Calculated properties

Task: estimate the PET-MAD-S 1.6 (machine-learned potential) result for CdScCsF<sub>6</sub> (P312) (remark: without LO-TO splitting).
Answer: highest Γ-point phonon frequency 482 cm-1

Task: estimate the PET-OMat-S (machine-learned potential) result for Zn<sub>2</sub>TlLa<sub>3</sub> (P-3m1).
Answer: polycrystalline shear modulus in the Voigt-Reuss-Hill approximation 17.05 GPa, Young's modulus (Voigt–Reuss–Hill average) 44.91 GPa, ω<sub>max</sub>(Γ) of the simulation cell 110.6 cm-1, isotropic Poisson ratio (VRH) 0.317, aggregate compressional wave velocity V<sub>P</sub> 2.951 km s⁻¹ and polycrystalline transverse sound velocity 1.528 km s⁻¹

Task: estimate the DFT-PBEsol result for CdTa<sub>2</sub>Cl<sub>6</sub> (C2/m) (lattice fixed to that of V<sub>2</sub>CdCl<sub>6</sub>).
Answer: density of states N(E) averaged over approximately E<sub>F</sub> ± 0.2 eV 0.338 states/eV per atom

Task: estimate the DFT-HSE06 result for ZrCdAg<sub>2</sub>S<sub>4</sub> (I-42m) (-1.5% equibiaxial strain in (100), other strain components zero).
Answer: min. optical phonon freq. at Γ (imag. as negative) 37.33 cm-1

Task: estimate the SCAN result for CdMgO<sub>2</sub> (R3m).
Answer: theoretical electronic band gap 1.14 eV

Task: estimate the DFT-HSE06 result for NiRbH (Cmcm).
Answer: aggregate compressional wave velocity V<sub>P</sub> 2.847 km s⁻¹, polycrystalline transverse sound velocity 1.526 km s⁻¹ and elastic Debye temperature θ<sub>D</sub> 177.9 K

Task: estimate the r2SCAN+D3(BJ) result for GaAl<sub>2</sub>As<sub>3</sub> (R3).
Answer: heat of formation -0.54 eV/atom

Task: estimate the DFT-HSE06 result for Mg3PtCu2 (P4/mmm).
Answer: theoretical electronic band gap 0.00 eV

Q: What does DFT-PBEsol give for MgSrBaB<sub>2</sub>S<sub>6</sub> (Cm)?
A: The effective mass of electrons is 0.74 mₑ.

Q: What does r2SCANh+SOC give for Mg<sub>4</sub>Se<sub>3</sub>Te (Cm) (uniaxial [010] strain of -0.5%)?
A: The theoretical minimum direct energy gap is 3.006 eV.

Task: estimate the DFT-r2SCAN result for InAl4As2P3 (R3m).
Answer: min. optical phonon freq. at Γ (imag. as negative) 50.59 cm-1

Q: What does B1WC give for YOF (F-43m) (on the lattice of LaOF)?
A: The min. optical phonon freq. at Γ (imag. as negative) is 119.5 cm-1.

Task: estimate the r2SCAN+SOC result for Zn<sub>3</sub>MgS<sub>2</sub>Se<sub>2</sub> (R3m).
Answer: theoretical electronic band gap 0.00 eV

Task: estimate the r2SCAN+D3(BJ)-ATM result for Ag<sub>3</sub>CaSi<sub>2</sub> (Cmmm) (lattice fixed to that of CaAg<sub>3</sub>Ga<sub>2</sub>).
Answer: density of states N(E) averaged over approximately E<sub>F</sub> ± 0.2 eV 0.311 states/eV per atom

Task: estimate the DFT-PBEsol result for ZnLaPN (R3m).
Answer: elastic Debye temperature θ<sub>D</sub> 280.5 K

Q: What does BEEF-vdW give for IrAg7 (Fm-3m) (+3% biaxial strain in the (001) plane)?
A: The theoretical electronic band gap is 0.00 eV.

Task: estimate the vdW-DF-cx result for Ta<sub>3</sub>TiC<sub>2</sub>P<sub>2</sub> (P3m1).
Answer: average volume per atom 13.1 Å^3/atom

Q: What does r2SCAN+rVV10 give for IrRuSc<sub>2</sub> (P4/mmm) (lattice fixed to that of Sc<sub>2</sub>RuNi) (remark: doubtful)?
A: The density of states N(E) averaged over approximately E<sub>F</sub> ± 0.2 eV is 0.349 states/eV per atom.

Task: estimate the DFT-r2SCAN result for WZn7 (Fm-3m).
Answer: density of states N(E) averaged over approximately E<sub>F</sub> ± 0.2 eV 0.240 states/eV per atom

Q: What does PET-OMat-S (machine-learned potential) give for AgScY<sub>2</sub> (P4mm)?
A: The elastic tensor component C<sub>44</sub> is 33.74 GPa, the isotropic Poisson ratio (VRH) is 0.314, the aggregate compressional wave velocity V<sub>P</sub> is 3.756 km s⁻¹, the polycrystalline transverse sound velocity is 1.957 km s⁻¹ and the elastic Debye temperature θ<sub>D</sub> is 218.7 K.

Task: estimate the vdW-DF3-opt2 result for Mg2IrAl3 (R-3m).
Answer: heat of formation -0.38 eV/atom

Task: estimate the CHGNet 0.3.0 (machine-learned potential) result for AlGa<sub>3</sub>N<sub>4</sub> (I-42m) (uniaxial [001] strain of -1.5%).
Answer: average volume per atom 11.4 Å^3/atom

Q: What does evGW@r2SCAN give for Mo<sub>3</sub>S<sub>5</sub>Se (P3m1)?
A: The theoretical minimum direct energy gap is 1.835 eV.

Task: estimate the DFT-PBEsol result for Al<sub>2</sub>Se<sub>3</sub> (I4<sub>1</sub>md).
Answer: theoretical electronic band gap 2.40 eV
When Al2Se3 (wurtzite, P63mc) is measured, the band gap is 3.1 eV (298 K).